Simulation summary

Crystal, Case, Theory, Remark, Relative energy with respect to the wurtzite film [meV per formula unit]
"AlN in the flat-layer P6_3/mmc-type hexagonal structure (planarity imposed), with Mg on 16.7% and Si on 16.7% of cation sites", "+1% biaxial strain relative to the wurtzite phase's (0001) plane, one Al32Mg8Si8N48 SQS cell", DFT (PBEsol), not checked against measurements, 327.7
"GaN in the flat-layer P6_3/mmc-type hexagonal structure (planarity imposed), with Ca on 16.7% and Hf on 16.7% of cation sites", "+2% biaxial strain relative to the wurtzite phase's (0001) plane, one Ga32Ca8Hf8N48 SQS cell", DFT (r2SCAN), not checked against measurements, 257.0
"AlN in the flat-layer P6_3/mmc-type hexagonal structure (planarity imposed), with Zn on 16.7% and Si on 16.7% of cation sites", "-3% biaxial strain relative to the wurtzite phase's (0001) plane, one Al32Zn8Si8N48 SQS cell", HSE06 on r2SCAN+rVV10 geometries, not checked against measurements, 686.2
"AlN in the flat-layer P6_3/mmc-type hexagonal structure (planarity imposed), with Zn on 16.7% and Hf on 16.7% of cation sites", "+3% biaxial strain relative to the wurtzite phase's (0001) plane, one Al32Zn8Hf8N48 SQS cell", DFT (PBEsol), not checked against measurements, 120.5